atomic C adsorbed on Ru(10-11) was studied in rev-vdW-DF2 (remark: this method missed its lab check), where its formation energy (against CH4(g) and H2(g)) equals 0.50 eV.
the O-site F dopant in a-InGaZnO$_{4}$ (at an O site originally bonded to In at 2.05 Å, In at 2.06 Å, In at 2.12 Å, Fermi level at the conduction band minimum, against ½F2 and ½O2) was studied in HSE06 (relaxed in HSE06) (remark: a learned potential made the glass; not checked against measurements; one site in one model), where its formation energy (charge +1) equals -0.71 eV.